First-principles data

Sc₄Ru₃Ga (space group R3̄m, rhombohedral) by r²SCAN => wavelength (dip in reflectance) 430 nm, reflectance (dip in reflectance) 39 %
Ag₃Br₄ (space group I4₁/amd, tetragonal) by r²SCAN+rVV10 => wavelength (dip in reflectance) 570 nm, reflectance (dip in reflectance) 7 %
BaCuAl (space group P2₁3, cubic) by r²SCAN => wavelength (dip in reflectance) 410 nm, reflectance (dip in reflectance) 42 %
Zn(NH3)2Cl (space group C2/c) by r²SCAN+rVV10 => wavelength (dip in reflectance) 580 nm, reflectance (dip in reflectance) 5 %